formula; symmetry; functional; calculated minimum direct energy gap [eV]; expt.
Cd2Zn3Te5; R3m; r²SCAN; 1.298; Cd0.4Zn0.6Te (alloy, zincblende, F-43m): optical gap = 1.7 eV (film, direct, thermally evaporated, annealed at 400 C in Ar, UV-VIS-NIR spectroscopy)